First-principles data

- Si²⁺–O–Si⁴⁺ migration pathway of B across bridge #25 (148° angle at O) at the model A Si(001)–SiO2 interface for charge state q = +1: HSE06 ΔEf referenced to the atom in the Si crystal and the host at the same charge q 0.67 eV
- F hopping along Si³⁺-O-Si³⁺ at a Si(111)/SiO2 interface, model C (across 22: Si-O-Si 136°) at -2.4% strain with charge -1: HSE06 (CP2K, on relaxed structures) ΔEf referenced to the atom in the Si crystal and the host at the same charge q -2.98 eV